First-principles data

Crystal, Space group, Case, Theory, Remark, Energy of formation [eV per atom]
LaY5As6, C2/m, -, PET-MAD-S 1.6 (machine-learned potential), -, -1.8
Sc5Bi3SbTe, Cm, -, r2SCAN, -, -1.0
Ti5Nb, Amm2, -, r2SCAN+SOC, doubtful: it includes the strain energy of another functional's geometry, 0.1
CoSe, R-3m, "two-dimensional (2D) nanosheet, 1-layer", LDA, doubtful: it includes the strain energy of another functional's geometry, -0.2